Relaxed structures from a DFT study of interstitial H at the Sb core of the 30° Shockley partial in AlSb (F-43m)

They can include metastable forms and reference structures, such as a clean host or a free molecule. Learned potentials proposed many of the starting structures, and made any amorphous part.

The defect in the dipole's cell (Al288HSb288, charge -2, net moment 1 μB), relaxed in r2SCAN:
577
Lattice="23.3494 -21.4254 1.0394 22.1577 21.4254 -0.9375 0 0 17.4789" pbc="T T T"
Sb 13.612 10.247 -0.403
Al 16.153 11.13 -0.265
Al 31.302 11.167 -0.33
Sb 18.728 6.68 -0.217
Sb 26.315 6.676 -0.18
Al 21.257 7.564 -0.179
Al 28.829 7.569 -0.239
Sb 21.233 10.24 -0.191
Sb 28.798 10.24 -0.241
Al 23.759 11.13 -0.184
Sb 16.181 13.812 -0.234
Al 18.721 14.697 -0.154
Al 26.289 14.704 -0.177
Al 26.386 4.003 -0.122
Sb 23.766 13.806 -0.143
Sb 18.785 17.373 -0.059
Sb 26.327 17.378 -0.088
Al 16.464 0.441 0.019
Al 21.324 18.28 -0.027
Sb 13.977 -0.476 0.065
Al 29.269 -3.118 0.249
Al 14.103 -3.143 0.27
Sb 31.912 -7.563 0.419
Sb 11.621 -4.075 0.443
Sb 34.463 -3.909 0.414
Al 11.655 -6.731 0.469
Al 34.443 -6.614 0.521
Sb 9.137 -7.604 0.645
Al 6.689 -3.137 0.789
H 10.033 -0.603 0.795
Al 37.023 -3.065 0.911
Sb 6.822 -0.454 0.998
Al 4.344 0.463 1.045
Sb 44.858 -0.464 1.19
Al 42.372 0.45 1.245
Sb 4.623 3.134 1.329
Sb 37.188 -0.405 1.37
Al 7.199 3.99 1.413
Sb 7.246 6.679 1.506
Al 37.578 4.08 1.618
Sb 37.622 6.741 1.656
Al 9.796 7.54 1.693
Sb 12.427 3.072 1.827
Sb 35.069 3.262 1.809
Al 32.588 7.632 1.803
Sb 32.569 10.291 1.83
Al 12.344 11.17 1.757
Al 14.958 3.995 1.946
Sb 14.909 6.678 1.863
Sb 30.096 6.686 1.938
Sb 17.43 10.245 1.933
Al 30.158 4.01 2.002
Sb 22.528 6.673 2.013
Al 17.444 7.565 1.955
Al 25.048 7.561 2.005
Sb 25.015 10.233 1.997
Al 19.964 11.131 1.992
Al 27.534 11.121 1.955
Sb 19.982 13.808 2.033
Sb 27.523 13.789 1.995
Sb 32.738 -0.452 2.116
Sb 20.078 3.114 2.058
Sb 27.654 3.111 2.066
Al 22.597 3.999 2.075
Al 22.512 14.703 2.052
Sb 22.566 17.378 2.147
Al 25.096 18.289 2.121
Sb 25.305 -0.458 2.214
Sb 17.73 -0.45 2.229
Al 20.232 0.443 2.21
Al 27.813 0.438 2.177
Al 12.793 0.442 2.26
Sb 20.394 -18.296 2.4
Al 22.917 -17.391 2.367
Sb 22.992 -14.714 2.445
Al 22.992 -6.688 2.444
Sb 22.93 -4.015 2.366
Al 17.866 -3.121 2.377
Al 25.45 -3.129 2.375
Al 17.974 -13.803 2.504
Al 25.522 -13.823 2.461
Sb 17.979 -11.133 2.527
Sb 25.548 -11.145 2.484
Al 28.083 -10.265 2.535
Al 20.496 -10.247 2.481
Sb 20.473 -7.575 2.457
Sb 28.074 -7.585 2.499
Al 15.418 -6.697 2.524
Sb 15.367 -4.027 2.455
Sb 30.564 -4.012 2.476
Al 33.089 -3.076 2.529
Sb 10.388 -0.657 2.476
Al 12.933 -10.261 2.646
Al 30.606 -6.69 2.579
Al 35.05 0.723 2.617
Sb 33.167 -11.183 2.687
Sb 12.91 -7.597 2.651
Sb 35.715 -7.556 2.739
Al 10.401 -3.307 2.696
Al 7.878 -6.751 2.858
Sb 7.878 -4.097 2.945
Al 38.264 -6.701 2.98
Sb 38.321 -4.021 3.072
Al 40.885 -3.145 3.175
Sb 3.089 -0.452 3.222
Al 8.076 0.46 3.225
Al 0.594 0.455 3.295
Sb 41.136 -0.475 3.412
Al 38.643 0.398 3.511
Sb 8.48 3.101 3.62
Sb 38.8 3.098 3.752
Sb 11.071 6.617 3.914
Al 36.364 7.629 3.853
Al 11.073 3.91 3.953
Al 33.867 4.188 4.004
Sb 33.828 6.826 3.995
Al 13.606 7.55 4.025
Sb 13.612 10.248 3.969
Al 31.312 11.147 4.041
Al 28.833 7.573 4.129
Sb 28.799 10.243 4.13
Al 16.151 11.136 4.107
Sb 16.175 13.821 4.14
Sb 16.264 3.112 4.168
Sb 31.426 3.111 4.174
Al 18.79 4.002 4.225
Al 26.385 4 4.245
Sb 18.727 6.679 4.154
Sb 26.32 6.674 4.187
Al 21.256 7.563 4.192
Sb 21.233 10.238 4.178
Al 23.758 11.129 4.187
Sb 23.767 13.805 4.227
Al 18.716 14.701 4.221
Al 26.29 14.701 4.199
Al 31.52 0.415 4.325
Sb 23.874 3.109 4.269
Sb 18.775 17.378 4.323
Sb 26.331 17.376 4.284
Al 21.316 18.283 4.346
Sb 21.525 -0.452 4.397
Sb 29.022 -0.46 4.405
Al 16.47 0.444 4.409
Al 24.03 0.437 4.385
Sb 24.166 -18.291 4.543
Al 21.653 -3.123 4.538
Sb 13.979 -0.47 4.488
Al 19.143 -17.399 4.601
Al 26.711 -17.394 4.56
Sb 26.785 -14.714 4.645
Al 21.734 -13.824 4.638
Sb 24.262 -7.581 4.638
Al 19.204 -6.686 4.639
Sb 19.144 -4.014 4.564
Sb 26.732 -4.025 4.583
Al 14.109 -3.145 4.644
Al 29.256 -3.123 4.626
Sb 19.215 -14.72 4.672
Al 29.33 -13.837 4.721
Sb 21.753 -11.146 4.663
Sb 29.361 -11.149 4.734
Al 24.278 -10.257 4.665
Al 16.718 -10.246 4.719
Sb 16.692 -7.579 4.7
Al 26.79 -6.7 4.67
Sb 14.206 -11.139 4.809
Al 31.902 -10.259 4.848
Sb 31.916 -7.561 4.789
Sb 34.479 -3.908 4.779
Al 11.658 -6.74 4.867
Al 34.449 -6.615 4.888
Sb 11.632 -4.08 4.899
Sb 9.14 -7.617 5.023
Al 6.697 -3.151 5.176
Al 35.105 0.723 5.232
Al 37.061 -3.099 5.26
Sb 6.845 -0.471 5.383
Al 4.363 0.459 5.415
Sb 44.829 -0.459 5.567
Al 42.328 0.448 5.642
Sb 37.414 -0.473 5.719
Sb 4.624 3.132 5.702
Al 7.192 4 5.801
Sb 7.245 6.685 5.877
Al 37.602 4.084 5.951
Sb 37.629 6.744 6.012
Sb 35.112 3.239 6.132
Al 9.798 7.539 6.07
Al 12.342 11.17 6.129
Sb 12.413 3.052 6.197
Sb 14.904 6.667 6.235
Al 32.581 7.637 6.209
Sb 32.568 10.292 6.22
Al 14.946 3.98 6.321
Al 30.148 4.013 6.34
Sb 30.09 6.687 6.308
Al 17.439 7.56 6.325
Sb 17.429 10.24 6.3
Al 27.535 11.122 6.327
Sb 20.084 3.116 6.427
Sb 27.645 3.11 6.436
Al 22.602 4 6.445
Sb 22.531 6.674 6.382
Al 25.051 7.561 6.372
Sb 25.017 10.233 6.367
Al 19.963 11.126 6.361
Sb 19.983 13.803 6.399
Sb 27.526 13.79 6.37
Al 22.512 14.7 6.421
Sb 32.954 -0.391 6.471
Sb 22.568 17.375 6.511
Al 25.095 18.287 6.493
Sb 17.77 -0.454 6.588
Sb 25.275 -0.462 6.596
Al 12.651 0.404 6.643
Al 20.262 0.445 6.57
Al 27.771 0.437 6.574
Al 22.912 -17.393 6.74
Sb 22.926 -4.017 6.737
Al 17.877 -3.126 6.743
Al 25.444 -3.132 6.746
Sb 20.384 -18.296 6.773
Sb 22.99 -14.715 6.816
Al 25.521 -13.823 6.831
Sb 20.47 -7.575 6.827
Al 22.989 -6.689 6.814
Sb 15.381 -4.034 6.824
Sb 30.588 -3.99 6.841
Al 17.979 -13.8 6.869
Sb 17.98 -11.132 6.895
Sb 25.55 -11.143 6.854
Al 28.086 -10.26 6.909
Al 20.496 -10.246 6.85
Sb 28.083 -7.577 6.87
Al 15.428 -6.704 6.892
Al 30.617 -6.675 6.947
Al 33.119 -3.041 6.887
Al 12.943 -10.293 7.013
Sb 12.934 -7.642 7.014
Sb 33.167 -11.185 7.058
Sb 35.71 -7.555 7.112
Al 10.393 -3.235 7.134
Al 7.881 -6.742 7.233
Sb 7.884 -4.088 7.334
Al 38.257 -6.697 7.361
Sb 38.302 -4.015 7.468
Al 40.863 -3.133 7.554
Sb 10.43 -0.645 7.566
Sb 3.093 -0.454 7.581
Al 8.053 0.438 7.619
Al 0.608 0.456 7.646
Sb 41.044 -0.455 7.818
Al 38.543 0.478 7.961
Sb 8.468 3.087 7.99
Sb 38.78 3.153 8.134
Al 36.369 7.602 8.222
Al 11.064 3.892 8.325
Al 33.864 4.059 8.348
Sb 11.068 6.605 8.286
Sb 13.61 10.244 8.337
Sb 33.854 6.729 8.354
Al 13.601 7.545 8.395
Al 31.299 11.159 8.414
Sb 16.272 3.105 8.534
Sb 31.388 3.135 8.533
Sb 18.73 6.681 8.523
Al 28.828 7.564 8.502
Sb 21.232 10.24 8.549
Sb 28.796 10.235 8.501
Al 16.151 11.128 8.475
Sb 16.179 13.81 8.505
Al 31.601 0.472 8.614
Sb 23.876 3.108 8.641
Al 18.792 4.004 8.592
Al 26.387 4.002 8.617
Sb 26.314 6.674 8.559
Al 21.257 7.564 8.561
Al 23.758 11.13 8.556
Sb 23.764 13.805 8.599
Al 18.719 14.696 8.585
Al 26.286 14.706 8.569
Sb 29.094 -0.451 8.741
Sb 18.782 17.372 8.679
Sb 26.325 17.378 8.658
Al 21.32 18.28 8.71
Sb 14.05 -0.474 8.801
Sb 21.516 -0.453 8.777
Al 16.52 0.436 8.765
Al 24.016 0.436 8.767
Sb 24.169 -18.29 8.912
Al 26.713 -17.394 8.934
Sb 19.143 -4.018 8.937
Al 21.651 -3.125 8.91
Al 19.142 -17.391 8.976
Sb 19.212 -14.713 9.044
Sb 26.785 -14.714 9.015
Al 21.733 -13.82 9.008
Sb 21.754 -11.143 9.033
Al 24.279 -10.254 9.035
Sb 24.264 -7.577 9.007
Al 19.202 -6.689 9.011
Al 26.794 -6.694 9.038
Sb 26.74 -4.017 8.95
Al 14.112 -3.149 9.008
Al 29.267 -3.118 8.989
Al 29.333 -13.845 9.1
Sb 29.362 -11.156 9.107
Al 16.714 -10.256 9.09
Sb 16.691 -7.587 9.073
Sb 14.206 -11.164 9.184
Al 31.9 -10.261 9.219
Sb 31.911 -7.563 9.16
Al 11.686 -6.818 9.231
Sb 11.677 -4.192 9.238
Sb 34.462 -3.908 9.154
Al 34.443 -6.614 9.261
Sb 9.141 -7.615 9.395
Al 6.681 -3.117 9.549
Al 37.024 -3.064 9.65
Sb 6.775 -0.441 9.792
Al 4.306 0.46 9.807
Sb 44.853 -0.463 9.914
Al 42.369 0.451 9.976
Sb 37.191 -0.404 10.108
Sb 4.616 3.13 10.078
Al 7.2 3.967 10.186
Sb 7.246 6.662 10.256
Al 37.578 4.081 10.358
Sb 37.621 6.741 10.398
Al 9.795 7.533 10.44
Sb 35.069 3.261 10.549
Al 32.586 7.625 10.544
Al 12.342 11.168 10.497
Sb 12.43 3.043 10.565
Sb 14.907 6.669 10.602
Sb 32.571 10.282 10.571
Al 14.951 3.983 10.683
Al 30.157 4.007 10.743
Sb 30.094 6.682 10.678
Al 17.441 7.562 10.694
Al 25.049 7.562 10.745
Sb 17.428 10.242 10.672
Sb 25.017 10.234 10.737
Al 19.961 11.128 10.731
Al 27.535 11.126 10.694
Sb 27.529 13.793 10.736
Sb 20.082 3.116 10.797
Sb 27.652 3.109 10.807
Al 22.599 4.001 10.813
Sb 22.53 6.675 10.752
Sb 19.977 13.806 10.772
Al 22.506 14.7 10.792
Sb 10.349 -0.673 10.873
Sb 32.739 -0.452 10.856
Al 27.811 0.437 10.918
Sb 22.555 17.375 10.885
Al 25.081 18.286 10.862
Sb 17.768 -0.454 10.973
Sb 25.302 -0.458 10.956
Al 12.745 0.388 10.965
Al 20.257 0.445 10.952
Sb 20.391 -18.295 11.138
Al 22.915 -17.39 11.107
Sb 22.929 -4.014 11.108
Al 17.877 -3.126 11.117
Al 25.449 -3.129 11.115
Sb 22.99 -14.713 11.184
Al 17.974 -13.803 11.245
Al 25.521 -13.823 11.2
Sb 25.546 -11.145 11.224
Al 20.495 -10.246 11.221
Sb 20.471 -7.574 11.199
Sb 28.073 -7.586 11.24
Al 22.99 -6.688 11.184
Sb 15.382 -4.033 11.193
Sb 30.563 -4.012 11.216
Sb 17.978 -11.133 11.269
Al 28.082 -10.266 11.279
Al 15.428 -6.702 11.263
Al 30.605 -6.69 11.32
Al 33.088 -3.076 11.269
Sb 33.166 -11.189 11.427
Al 12.947 -10.306 11.391
Sb 12.943 -7.659 11.403
Al 10.416 -3.247 11.409
Al 35.052 0.722 11.357
Sb 35.714 -7.557 11.478
Al 7.882 -6.728 11.6
Al 38.263 -6.702 11.719
Sb 7.895 -4.074 11.691
Sb 38.32 -4.022 11.811
Al 40.884 -3.144 11.914
Sb 3.034 -0.456 11.963
Al 8.195 0.362 12.015
Al 0.558 0.458 12.033
Sb 41.139 -0.475 12.149
Al 38.645 0.398 12.25
Sb 8.504 3.042 12.368
Sb 38.798 3.099 12.492
Al 36.367 7.622 12.602
Al 11.079 3.89 12.691
Al 33.868 4.186 12.744
Sb 11.075 6.604 12.652
Sb 33.829 6.824 12.736
Sb 13.611 10.246 12.707
Al 13.605 7.547 12.761
Al 16.15 11.135 12.846
Al 31.31 11.148 12.778
Sb 16.268 3.108 12.903
Sb 31.426 3.11 12.914
Sb 18.729 6.679 12.892
Sb 26.319 6.674 12.927
Al 21.256 7.563 12.93
Al 28.833 7.573 12.868
Sb 21.232 10.238 12.917
Sb 28.799 10.242 12.868
Al 23.757 11.13 12.925
Sb 16.173 13.82 12.879
Al 26.285 14.704 12.934
Sb 23.874 3.109 13.009
Al 18.79 4.002 12.962
Al 26.384 4 12.985
Sb 23.764 13.804 12.965
Al 18.714 14.7 12.961
Sb 26.326 17.375 13.019
Sb 21.526 -0.451 13.149
Sb 29.022 -0.46 13.146
Al 16.477 0.437 13.129
Al 24.03 0.438 13.131
Al 31.52 0.414 13.066
Sb 18.772 17.377 13.063
Al 21.311 18.283 13.087
Sb 13.999 -0.469 13.192
Sb 24.159 -18.29 13.284
Al 19.142 -17.399 13.341
Al 26.705 -17.391 13.303
Sb 19.144 -4.014 13.31
Sb 26.731 -4.024 13.323
Al 21.653 -3.122 13.281
Sb 19.214 -14.719 13.413
Sb 26.782 -14.712 13.385
Al 21.733 -13.823 13.377
Sb 21.752 -11.145 13.404
Al 24.277 -10.257 13.405
Sb 16.693 -7.577 13.446
Sb 24.26 -7.581 13.378
Al 19.204 -6.685 13.383
Al 26.789 -6.699 13.409
Al 14.104 -3.142 13.369
Al 29.255 -3.123 13.366
Al 29.332 -13.847 13.467
Sb 29.362 -11.156 13.475
Al 16.718 -10.245 13.463
Sb 31.915 -7.563 13.528
Sb 34.479 -3.909 13.518
Sb 14.211 -11.148 13.568
Al 31.902 -10.262 13.588
Al 11.673 -6.766 13.583
Al 34.449 -6.616 13.628
Sb 11.649 -4.124 13.589
Sb 9.146 -7.618 13.756
Al 6.683 -3.124 13.908
Al 37.061 -3.1 14
Al 35.108 0.722 13.972
Sb 6.761 -0.45 14.134
Al 4.301 0.466 14.147
Sb 44.818 -0.459 14.316
Al 42.321 0.447 14.387
Sb 4.621 3.132 14.439
Sb 37.417 -0.474 14.459
Al 7.21 3.961 14.534
Sb 7.249 6.657 14.617
Al 37.603 4.083 14.695
Sb 37.63 6.743 14.761
Al 9.797 7.531 14.803
Sb 12.433 3.046 14.936
Sb 35.112 3.238 14.873
Al 32.581 7.639 14.948
Al 12.341 11.168 14.866
Sb 10.266 -0.61 15.045
Sb 14.908 6.672 14.971
Sb 30.09 6.689 15.047
Sb 17.43 10.242 15.039
Sb 32.568 10.295 14.957
Al 14.95 3.987 15.053
Al 30.148 4.014 15.08
Sb 22.531 6.674 15.122
Al 17.441 7.563 15.062
Al 25.051 7.562 15.112
Sb 25.018 10.235 15.105
Al 19.964 11.127 15.1
Al 27.537 11.127 15.063
Sb 19.983 13.803 15.139
Sb 27.531 13.796 15.102
Sb 32.956 -0.392 15.21
Sb 20.081 3.116 15.167
Sb 27.645 3.111 15.176
Al 22.599 4 15.185
Al 22.511 14.7 15.159
Al 25.093 18.287 15.225
Sb 17.748 -0.45 15.335
Sb 25.275 -0.462 15.34
Al 12.656 0.381 15.343
Al 20.247 0.445 15.317
Al 27.771 0.438 15.315
Sb 22.566 17.375 15.251
Sb 20.381 -18.297 15.513
Al 22.908 -17.392 15.48
Sb 22.925 -4.016 15.48
Al 17.869 -3.122 15.486
Al 25.444 -3.131 15.488
Sb 22.988 -14.714 15.556
Al 17.979 -13.799 15.611
Al 25.519 -13.821 15.57
Sb 17.98 -11.13 15.639
Sb 25.549 -11.142 15.593
Al 28.086 -10.259 15.645
Al 20.496 -10.246 15.592
Sb 20.47 -7.574 15.57
Sb 28.083 -7.576 15.608
Al 15.422 -6.694 15.633
Al 22.988 -6.689 15.556
Sb 15.37 -4.024 15.561
Sb 30.589 -3.99 15.581
Al 33.119 -3.042 15.627
Al 30.618 -6.675 15.686
Al 10.382 -3.132 15.744
Sb 33.167 -11.191 15.796
Al 12.939 -10.278 15.763
Sb 12.925 -7.623 15.764
Sb 35.71 -7.557 15.851
Al 7.884 -6.726 15.958
Sb 7.899 -4.072 16.05
Al 38.257 -6.698 16.1
Sb 38.302 -4.016 16.208
Al 40.863 -3.134 16.296
Sb 3.077 -0.455 16.331
Al 8.188 0.386 16.312
Al 0.597 0.457 16.398
Sb 41.045 -0.457 16.565
Al 38.543 0.476 16.704
Sb 8.491 3.057 16.734
Sb 38.781 3.15 16.876
Al 11.069 3.901 17.044
Sb 11.073 6.611 17.023
Al 36.367 7.612 16.966
Al 33.865 4.062 17.087
Sb 33.853 6.732 17.094
Al 13.606 7.549 17.13
Sb 16.266 3.111 17.272
Sb 31.389 3.137 17.272
Al 18.79 4.003 17.332
Al 31.603 0.474 17.353
Sb 23.875 3.109 17.381
Sb 21.506 -0.453 17.521
Sb 29.096 -0.45 17.481
Al 24.01 0.437 17.509
Sb 24.168 -18.289 17.65
Al 19.142 -17.392 17.717
Al 26.712 -17.391 17.665
Al 21.733 -13.821 17.749
Sb 24.266 -7.578 17.746
Sb 19.137 -4.014 17.679
Sb 26.741 -4.016 17.689
Al 21.647 -3.124 17.651
Sb 19.213 -14.714 17.784
Sb 26.785 -14.712 17.754
Al 29.333 -13.844 17.826
Sb 29.362 -11.155 17.841
Sb 21.756 -11.143 17.773
Al 24.28 -10.254 17.774
Al 16.712 -10.25 17.832
Sb 16.686 -7.58 17.814
Al 19.198 -6.687 17.753
Al 26.795 -6.693 17.776
Sb 14.2 -11.149 17.933
Al 31.901 -10.261 17.955
